Computed values

hydroxylated (101) face of α-cristobalite SiO$_2$ with 4.9 OH nm⁻² present as single silanols, band of the Si-O stretch of OH bonded to Si (mixed with the motion of the slab's own bonds; the higher in wavenumber of 2 such; one mode per cell) at the reacting site after the step O-HfI3* + H2S → O-HfI2(SH)* + HI (earlier: HfI4 binds at O-H and loses I as HI), 1.6 nm² cell; rev-vdW-DF2 (remark: the product may have lower forms); mean bond length ⟨r⟩ of the stretching bonds: 1.625 Å